DFT results

C6* (chain) → CCCC* + C2* on Si-terminated CoSi₂(111), chain-C6: a chain of bare carbon atoms | rev-vdW-DF2 (remark: not checked against measurements; the surface itself rearranges) | reaction energy at infinite separation of the adsorbed species 0.42 eV
Al(C₂H₅)₃Cl* + CoCl* → Al(C₂H₅)₂Cl* + Co(C₂H₅)Cl* on CoAl(110) (Al/Co termination) | optB88-vdW//rev-vdW-DF2 (remark: this method puts whole depositions too far uphill; the program warned about an electronic state) | reaction energy at infinite separation of the adsorbed species -0.50 eV
C–F bond cleavage in chemisorbed CF, leaving C and F adatoms on Cu(111) | rev-vdW-DF2 (remark: not checked against measurements) | reaction energy at infinite separation of the adsorbed species 0.65 eV
amorphous-phase Na₂Si₂O₅, reaction Na-O + H2O → Na-OH + H-O of one molecule with one Na-O bond, at one typical 2.23 Å bond of the attacked NaO5 unit, leaving-group O attached to 1 Si and 3 Na, its other bonds at 97°, 97° and 134° to this one | r²SCAN+rVV10 (remark: this method missed its lab check on reaction energies; a learned potential made the glass; other bonds change too; the search is unsure in glasses with a metal; the attacked bond doesn't fully break) | net reaction energy E_rxn (reference: molecule in vacuum and empty glass matrix, negative values favorable) 0.36 eV
reaction H2O* + O* → 2 OH* on Si-terminated MnP-type RhSi(011) (axes b < a < c) | optB88-vdW//rev-vdW-DF2 (remark: not checked against measurements) | reaction energy at infinite separation of the adsorbed species -1.98 eV
amorphous Al2O3 with 7.2 OH per nm², reaction O-[C4H12NSi]* + AlMe3 → O-AlMe2* + [C4H12NSi]Me (AlMe3 = trimethylaluminium) at a full inhibitor layer of bis(dimethylamino)dimethylsilane (bound by SiMe2(NMe2)2 + H* → SiC4H12N* + C2H7N; 1.8 per nm²), less one molecule per cell,, 1.11 nm² cell | ωB97M-V//r²SCAN+rVV10 (remark: not checked against measurements; one patch of a glass that a learned potential made; other bonds change too; the slab has a lower form) | adsorbed-product state energy with respect to the isolated reactants -1.85 eV | reaction energy including product desorption, relative to the separated reactants -0.89 eV
the reaction Al(N(CH3)2)2(MeCp)* → Al(N(CH3)2)2* + (MeCp)* on Al/Sc-terminated Al3Sc(111) | r²SCAN+rVV10//rev-vdW-DF2 (remark: this method puts whole depositions too far uphill) | reaction energy at infinite separation of the adsorbed species -0.80 eV
the reaction MoO2Br2* → MoO2Br* + Br* on Mo(321) | rev-vdW-DF2 (remark: this method puts whole depositions too far uphill) | reaction energy at infinite separation of the adsorbed species -0.60 eV
amorphous TiO₂ surface bearing 4.1 OH groups per nm², reaction RuCp2 → Ru(C5H5)* + C5H5* (RuCp2 = bis(cyclopentadienyl)ruthenium), 1.46 nm² of surface per supercell | rev-vdW-DF2//r²SCAN+rVV10 (remark: not checked against measurements; one patch of a glass that a learned potential made; the product is barely a minimum) | adsorbed-product state energy with respect to the isolated reactants 1.45 eV
a-Si₃N₄ with an areal density of 4.3 per nm² for NH₂ and 4.3 per nm² for NH, reaction N-H* + MoO2Cl2 → N-MoO2Cl* + HCl at a full inhibitor layer of 1,2,4-triazole (bound by triazole + NH2* → C2H2N3* + NH3; 3.4 per nm²), 1.16 nm² of surface per supercell | optB88-vdW//r²SCAN+rVV10 (remark: not checked against measurements; its edge-sharing tetrahedra may be unusually reactive; one patch of a glass that a learned potential made; other bonds change too; the slab has a lower form) | adsorbed-product state energy with respect to the isolated reactants -0.17 eV | reaction energy including product desorption, relative to the separated reactants 0.65 eV
the reaction CHNH* → CH* + NH* on N-terminated ε-TaN(10-11) | RPBE//rev-vdW-DF2 (remark: not checked against measurements) | reaction energy at infinite separation of the adsorbed species -0.94 eV
reaction HCl* → Cl* + H* on Si-terminated tetragonal MoSi2(112) precovered with 3.2 CH per nm², slab area 1.24 × 10⁻¹⁴ cm² per cell | RPBE//rev-vdW-DF2 (remark: not checked against measurements) | reaction energy at infinite separation of the adsorbed species -2.06 eV
oxygen atom transfer from the adsorbed CH(O)CHCHCHCH ring to the Co(0001) surface to leave adsorbed Cp | r²SCAN+rVV10//rev-vdW-DF2 (remark: not checked against measurements) | reaction energy at infinite separation of the adsorbed species -0.75 eV
bare (100) face of TiN, reaction Mo(MeCp)(CO)2(NO) → Mo(MeCp)(CO)2(NO)* (between the inhibitors; Mo(MeCp)(CO)2(NO) = dicarbonyl(methylcyclopentadienyl)(nitrosyl)molybdenum) at a full inhibitor layer of acetylacetone (enol) (bound by Hacac → C5H7O2* + ½ H2; 3.4 per nm²), less one molecule per cell,, 1.78 nm² of surface per supercell | rev-vdW-DF2//r²SCAN+rVV10 (remark: not checked against measurements) | adsorbed-product state energy with respect to the isolated reactants -1.00 eV
Cu2O(100) with 5.6 bridging OH per nm² (a model of copper's native oxide), reaction O-H* + MoCl5 → O-MoCl4* + HCl at a full inhibitor layer of aniline (bound by aniline + OH* → C6H6N* + H2O; 4.2 per nm²), less one molecule per cell,, 1.43 nm² cell | rev-vdW-DF2//r²SCAN+rVV10 (remark: not checked against measurements) | reaction energy including product desorption, relative to the separated reactants -0.46 eV
Me-amd* + H₂O* → HMe-amd* + OH* on the Ru(0001) surface, HMe-amd: N,N'-dimethylacetamidine, Me-amd: N,N'-dimethylacetamidinate | rev-vdW-DF2 (remark: not checked against measurements) | reaction energy at infinite separation of the adsorbed species -0.18 eV
dissociation of adsorbed CH₂CCHCHCHCHCHCH into CHCHCHCHCHCHCCH* and H* on Al-terminated θ-CuAl₂(001) | RPBE//rev-vdW-DF2 (remark: not checked against measurements) | reaction energy at infinite separation of the adsorbed species 0.43 eV
cyclo[C(CCH₂)CCHCHCH]* + * → cyclo[C(CCH)CCHCHCH]* + H* on NiSi(111) (Ni/Si-terminated) | r²SCAN+rVV10//rev-vdW-DF2 (remark: not checked against measurements) | reaction energy at infinite separation of the adsorbed species -0.34 eV
otherwise H-terminated Ge(001)-(2×1) with a top layer of Si, reaction Cl* + H* → HCl(g) (recombinative desorption; both atoms leave one Si atom) with both atoms from the first of two neighbouring top atoms that aren't dimerised (SiH-Cl and SiH-H), slab model with a 2.56 nm² lateral cell | HSE06-D3(BJ)//r²SCAN+rVV10 with a ωB97M-V cluster correction (remark: not checked against measurements) | net reaction energy to the desorbed, separated products 2.56 eV | reaction energy to the adsorbed products, before desorption 2.38 eV | product desorption energy 0.18 eV
the reaction cyclo[C(CH2CH3)(SiCl2)CHCHCHCH]* → cyclo[C(CH2CH3)(SiCl)CHCHCHCH]* + Cl* on Ru/Si-terminated CsCl-type RuSi(110) | r²SCAN+rVV10//rev-vdW-DF2 (remark: not checked against measurements) | reaction energy at infinite separation of the adsorbed species 0.35 eV
surface reaction Rh(cyclo[C(CHCH₃)CHCHCHCH])(cod)(ads) → Rh(cod)(ads) + cyclo[C(CHCH₃)CHCHCHCH](ads) on Rh(111), cod: 1,5-cyclooctadiene | rev-vdW-DF2 (remark: this method puts whole depositions too far uphill) | reaction energy at infinite separation of the adsorbed species -0.70 eV
AlN(0001) with 0.75 ML NH₂ + 0.25 ML NH₃ on the surface Al atoms, reaction N-H* + MoCp2H2 → N-MoH2(C5H5)* + CpH (MoCp2H2 = bis(cyclopentadienyl)dihydridomolybdenum), 1.00 nm² of surface per supercell | rev-vdW-DF2//r²SCAN+rVV10 (remark: not checked against measurements; other bonds change too; the gaseous product is hardly bound there; the polar slab has an unscreened field) | adsorbed-product state energy with respect to the isolated reactants 1.78 eV
SiFN(CH₃)₂(ads) → SiN(CH₃)₂(ads) + F(ads) on Si-terminated tetragonal WSi₂(112) | rev-vdW-DF2 (remark: not checked against measurements) | reaction energy at infinite separation of the adsorbed species -0.18 eV
Si(100)-(2×1), with one OH and one H on each dimer, and every OH on the same side of the row, reaction O-H* + O-Hf(NEtMe)3* → (O)2Hf(NEtMe)2* + HNEtMe (later ligand exchange; following O-H* + Hf(NEtMe)4 → O-Hf(NEtMe)3* + HNEtMe; the grafted Hf is bonded to one O of the surface), 1.18 nm² cell | rev-vdW-DF2//r²SCAN+rVV10 (remark: not checked against measurements) | energy of reaction to the separated products, best of the sites examined -0.15 eV
CH₃CH₂CH₂* → CH₃CHCH₂* + H* on the Si-terminated TaSi₂(10-12) surface | r²SCAN+rVV10//rev-vdW-DF2 (remark: not checked against measurements) | reaction energy at infinite separation of the adsorbed species 0.23 eV
amorphous HfO2 with 6.7 OH per nm², reaction OH* + PhCOOH → C7H5O2* + H2O (PhCOOH = benzoic acid), 1.19 nm² cell | optB88-vdW//r²SCAN+rVV10 (remark: not checked against measurements; one patch of a glass that a learned potential made) | adsorbed-product state energy with respect to the isolated reactants -1.61 eV | ΔE_rxn (separated reactants → separated products, surface annealed) -0.72 eV
reaction Ni(dmap)* + H* → Ni* + Hdmap* on Ni-terminated δ-Ni2Si(100) (axes b < a < c), Hdmap: 1-dimethylamino-2-propanol, dmap: 1-dimethylamino-2-propoxide | RPBE//rev-vdW-DF2 (remark: this method puts whole depositions too far uphill) | reaction energy at infinite separation of the adsorbed species 0.22 eV
amorphous SiO₂ with 4.1 OH groups per square nanometer, reaction O-H* + (O)2Zr(NMe2)2* → (O)3Zr(NMe2)* + HNMe2 (later ligand exchange; following O-H* + Zr(NMe2)4 → O-Zr(NMe2)3* + HNMe2 and then O-H* + O-Zr(NMe2)3* → (O)2Zr(NMe2)2* + HNMe2; the grafted Zr is bonded to two O of the surface), slab model with a 1.45 nm² lateral cell | ωB97M-V//r²SCAN+rVV10 (remark: not checked against measurements; may be largely strain; one patch of a glass that a learned potential made) | net reaction energy to the desorbed, separated products 0.10 eV | reaction energy to the adsorbed products, before desorption -0.96 eV | product desorption energy 1.06 eV
CCCC* dissociation to CCC* + C* over the Si-terminated C54-TiSi₂(111) slab | r²SCAN+rVV10//rev-vdW-DF2 (remark: not checked against measurements; the surface itself rearranges) | reaction energy at infinite separation of the adsorbed species -0.49 eV
dissociation of adsorbed CHC into adsorbed C2 and H on Ir(211) | optB88-vdW//rev-vdW-DF2 (remark: not checked against measurements) | reaction energy at infinite separation of the adsorbed species 0.26 eV
the reaction Al(Me-amd)(CH3)* → Al(Me-amd)* + CH3* on Al/Ir-terminated IrAl(110), Me-amd: N,N'-dimethylacetamidinate | optB88-vdW//rev-vdW-DF2 (remark: this method puts whole depositions too far uphill) | reaction energy at infinite separation of the adsorbed species 0.01 eV
CH₃C(CH₂)NH₂* → CH₃C(CH₂)NH* + H* on the Si-terminated NiSi₂(111) surface | RPBE//rev-vdW-DF2 (remark: not checked against measurements) | reaction energy at infinite separation of the adsorbed species -0.25 eV